With DD-PBE0 on HSE06 geometries, we obtain for a pair made of S replacing O and Ti replacing Hf in monoclinic HfO2 (space group P21/c, No. 14) (charge +1, spin 1/2, on the O site with 3 Hf at a mean 2.08 Å, about C1 symmetry, nucleus: Ti with 6 O at 1.87 to 2.45 Å and 1 S at 2.32 Å, part of the defect, 2.32 Å from the atom with the most spin) (remark: this charge is never the stable one) a Voronoi atomic spin population ρ of 0.011 electrons.

Calculations on interstitial H in amorphous Sn-Zn-O with an Sn/Zn atomic ratio of 1/1 (charge -1 (hydroxyl), O–Zn bond length 2.02 Å, O–Sn 2.12 and 2.40 Å, H to next O 1.99 Å) with r2SCAN (remark: a learned potential made the glass; this method's wavenumbers just missed their lab check) yield a harmonic wavenumber of the O–H stretching mode of 3612 1/cm, a d_O-H of 0.972 Å and a Bader charge of H of 0.59 e.

With HSE06, we obtain for a pair made of Nb replacing Zr and Y replacing Zr in monoclinic ZrO2 (most stable geometry for each charge state) (remark: the supercell may bias an open shell's anisotropy; not checked against measurements) an algebraically smallest eigenvalue of Pij, the elastic dipole tensor, in the +1 charge state with EF at the valence-band edge (positive if the crystal expands) of 2.3 eV, a middle eigenvalue of the elastic dipole tensor, charge state +1, EF at the valence band maximum (positive for lattice expansion) of 4.4 eV and a P1 in the +1 charge state for EF = Ev (elastic dipole principal values ordered P1 ≥ P2 ≥ P3, positive for dilatation of the crystal) of 5.0 eV.

With ωB97M-V//r2SCAN+rVV10, we obtain for CH4 on Ge(111) whose top Ge atoms each carry one Cl (associative (non-dissociative) adsorption at 0.80 nm⁻²) (remark: not checked against measurements) an adsorption energy, defined as E(adsorbate/surface) − E(surface) − E(free adsorbate) of -0.11 eV.

Calculations on the reaction Rh(hfac)(CO)2(g) + 5/2 O2(g) → Rh(s) + 5/2 CF2O(g) + 2 CO2(g) + 5/2 CO(g) + HF(g) (hfac: hexafluoroacetylacetonate) with optB88-vdW//rev-vdW-DF2 (remark: this method missed its lab check, putting depositions too far uphill) yield an E_elec(products) − E_elec(reactants) of -8.48 eV, a Gibbs free energy of reaction at 200 °C and 1 bar partial pressure of each gas of -12.01 eV, a Gibbs free energy of reaction at 300 °C and 1 bar partial pressure of each gas of -12.69 eV and a Gibbs free energy of reaction at 400 °C and 1 bar partial pressure of each gas of -13.37 eV.

Calculations on a pair made of Si replacing In and the H interstitial in CuAu-type InGaAs2 (alternating In and Ga (001) layers (actual alloy largely disordered), q = 0, point group Cs) with PBEsol at r2SCAN's lattice yield a H–Si bond length at the defect (64-site supercell, single k-point) of 1.547 Å.

With DD-r2SCAN + one-dimensional multiphonon theory with HSE06 coupling, we obtain for a pair made of S at a substitutional site and S at a substitutional site in diamond cubic Si (space group Fd-3m, No. 227) (total spin moment of 1 μB in the +1 charge state and 0 μB in the 0 charge state) (remark: depends on the cell's size; from an extrapolated curve; other routes probably dominate; such values missed their lab check badly, and real capture can be far faster) a direct multiphonon electron capture cross-section at 300 K, charge state +1 of 7.2e-17 cm².

With optB88-vdW//rev-vdW-DF2, we obtain for the reaction NiCp2* → Ni(Cp)* + (Cp)* on Ni/Si-terminated NiSi(111) precovered with 5.2 Cl per nm² (supercell area of 1.54 nm²) (remark: the same calculation in rev-vdW-DF2 missed its lab check on clean surfaces' barriers; the layer rearranges into a higher form than its reference, and a lower one may exist; the search may have missed a lower arrangement of the layer; any barrier to entering the layer is left out; DFT didn't follow the whole path) a transition-state energy relative to the gas-phase reactant of 0.17 eV.

With r2SCAN on HSE06 geometries, we obtain for Ta replacing Hf in HfZrO4 (space group Pc, No. 7) (polar orthorhombic phase, Hf and Zr in alternate (001) planes, charge -1, spin 1, about C1 symmetry, nucleus: Ta with 7 O at 2.11 to 2.30 Å, part of the defect and with the most spin) a Voronoi atomic spin population ρ of 1.192 electrons.

With HSE06, we obtain for a pair made of a Ga-on-Zn antisite and a Zn-on-Ga antisite in InGaZnO4 (space group P2/m, No. 10) (cation-ordered structure, total magnetic moment 1 μB for q = +1 and 0 μB for q = 0, metastable configuration at q = +1) (remark: from an extrapolated curve; such barriers missed their lab check, and real ones can be far lower) a Marcus electron-capture barrier, q = +1 of 1.10 eV, a classical hole capture barrier at charge 0 from the configuration coordinate diagram of 0.12 eV and an Eb (Marcus), hole capture, q = 0 of 0.15 eV.

Calculations on F replacing Te in ZnTe (space group F-43m, No. 216) (net charge +1, off-centre F in the optimised geometry) with r2SCAN yield a fluorine–zinc separation (2 closest Zn atoms neighbouring F or its initial position) of 2.01 Å, a F–Zn stretching force constant for the 2 nearest Zn atoms among the neighbors of F and of its initial site of 3.3 eV/Å², an interatomic distance between F and the 3rd through 4th nearest of the zinc atoms neighboring it or its unrelaxed position of 3.84 Å and a F–Zn bond-stretching force constant (3rd to 4th closest Zn atoms among the neighbours of F and of its original site) of -0.2 eV/Å².

With rev-vdW-DF2, we obtain for solid Fe(C7H7O2)2 (C7H7O2 has SMILES COC([O-])=C1C=CC=C1) (molecular crystal, SG C2/c, 4 f.u./primitive cell) (remark: this method missed its lab check on differences between like compounds; this functional's sublimation energies depend on the pseudopotentials) an E_sub (no ZPE or thermal corrections) of 128.4 kJ mol⁻¹, a latent heat of sublimation at 298 K, estimated by subtracting 2RT from the static energy of 123.4 kJ mol⁻¹, a negative of the intermolecular lattice energy of 142.0 kJ mol⁻¹ and a monomer relaxation energy E(optimized) − E(crystal geometry) of -13.7 kJ mol⁻¹.

With rev-vdW-DF2, we obtain for the band of the C-C stretch of CH bonded to two C and Pt (mixed with the bend of CH bonded to two C and Pt; antisymmetric deformation of CH3 bonded to Pt; the highest in wavenumber of 4 such; one mode per cell) at the reacting site after the step Pt(MeCp)Me3 → C9H15Pt* + H* (Pt(MeCp)Me3 dissociates at a C-H bond of the ring's methyl) on Ru(0001), with a quarter layer of O in hcp hollows (2×2) (1.0 nm² cell) (remark: such values missed their lab check in r2SCAN+rVV10; the product may have lower forms) a harmonic normal-mode frequency of 1412 1/cm.

With HSE06, we obtain for a Si vacancy with N in place of C beside it near the interface of nitrided SiO2 on the polar faces of 4H-SiC (3.2 Å deep on the 4H-SiC side of interface 1, nitrided SiO2/Si-face 4H-SiC(0001)) (remark: one site in one model) a net magnetic moment (spin only) in charge state +1 of 0.00 Bohr magnetons.

With r2SCAN+rVV10//rev-vdW-DF2, we obtain for the reaction Al(CH3CH(CH2)CH3)(dmap)* → Al(CH3CH(CH2)CH3)* + dmap* on Al/Cu-terminated θ-CuAl2(101) (dmap: 1-dimethylamino-2-propoxide) (remark: the same calculation in rev-vdW-DF2 missed its lab check) an activation energy from the adsorbed reactant of 1.46 eV.

With HSE06 on r2SCAN geometries, we obtain for a Ga atom (bonded to 4 O at 1.81 to 1.92 Å) in amorphous ternary oxide containing gallium and zinc in a mole ratio of 5 to 1 (defect-free, melt-quenched sample 3) (remark: such values missed their lab check; a learned potential made the glass) a ⁷¹Ga quadrupolar coupling constant C_Q of 21.2 MHz.